Calculated properties

## non-crystalline InGaZnO$_{4}$ formed by cooling at 270 kelvin per picosecond, O atom (bonded to 1 In and 3 Zn; 2.48 Å from the defect) at an O vacancy (charge +2; the missing O was bonded to 2 In and 1 Zn; nearest metals Zn at 2.0 Å, In at 2.5 Å, In at 2.6 Å, Zn at 2.8 Å and Zn at 3.0 Å)
LAK on r²SCAN geometries results
remark: such values missed their lab check; a learned potential made the glass; includes a lasting rearrangement of the glass; the sign means little, as η is near 1
¹⁷O quadrupole coupling constant (C_Q): 2.50 MHz